{"formula": "PbO (lead monoxide)", "case": "two-dimensional crystal, strained +0.5% along both in-plane axes", "xc": "HSE06@PBE", "computed smallest direct gap [eV]": 3.627}
{"formula": "ZrWTe8", "sg": "P422", "xc": "SCAN", "density of states within about 0.2 eV of the Fermi level [states/eV per atom]": 0.263}
{"formula": "ZrTi3O8", "sg": "Pmmm", "xc": "HSE06", "computed smallest direct gap [eV]": 3.301}
{"formula": "Sc2InGaO6", "sg": "R3", "case": "biaxial ε_∥ = +0.5%, (0001) plane", "xc": "PW91", "energy relative to the unstrained cell [meV/atom]": 0.483, "mean in-plane stress, positive in tension [GPa]": 1.671}